## monoclinic Sr2ScIrO6 (C2/m)
r2SCAN results
mass density: 6.64 g/cm3

## rhombohedral CaAg6F8 (R-3)
r2SCAN results
remark: elastically unstable
mass density: 6.38 g/cm3